When MnFe2Pt in Pmm2 (+3% uniaxial strain along [010], other dimensions held) is calculated with revTPSS, the average DOS within approximately ±0.2 eV of the Fermi level is 0.746 states/eV per atom, the spin polarization around the Fermi energy is -47.02 % and the largest local spin magnetic moment μ_spin is 3.509 Bohr magnetons.
We ran LDA (VWN) on ZrTiCr2N4 in P2/m, monoclinic and found that its average DOS within approximately ±0.2 eV of the Fermi level is 0.314 states/eV per atom, its spin polarization around the Fermi energy is -40.52 % and its largest local spin magnetic moment μ_spin is 2.014 Bohr magnetons.
We ran rev-vdW-DF2 on Ge2Cr2O5 in P-3m1, trigonal and found that its average DOS within approximately ±0.2 eV of the Fermi level is 0.525 states/eV per atom, its spin polarization around the Fermi energy is 66.11 % and its largest local spin magnetic moment μ_spin is 2.319 Bohr magnetons.
When δ-titanium hydride is calculated with RPBE, the average DOS within approximately ±0.2 eV of the Fermi level is 0.566 states/eV per atom, the average band velocity magnitude at EF is 1.929 10⁵ m/s, the ħω_p (directional average) is 2.927 eV and the ⟨ρλ⟩ (orientational average) is 10.69 10⁻¹⁶ Ω m².
When PbSi4C3Ge2 in P3m1, trigonal is calculated with DFT-LDA, the average DOS within approximately ±0.2 eV of the Fermi level is 0.155 states/eV per atom.
We ran GGA-PBE on a 2D slab of ReSeTe and found that its average DOS within approximately ±0.2 eV of the Fermi level is 0.791 states/eV per atom.
When HfTiVN3 in I4mm, tetragonal (biaxially strained by +2.4% in the (001) plane) is calculated with GGA-PBEsol, the average DOS within approximately ±0.2 eV of the Fermi level is 0.584 states/eV per atom, the E_strain is 23.50 meV atom⁻¹ and the average in-plane stress (σxx + σyy)/2 (tensile > 0) is 15.11 GPa.
We ran GGA-PBEsol on Nb2HfN3 in Immm, orthorhombic (at 3 gigapascals) and found that its average DOS within approximately ±0.2 eV of the Fermi level is 0.316 states/eV per atom.